AlSbO3 in R-3, rhombohedral / r²SCAN+D4 / total magnetic moment per atom 0.00 μB per atom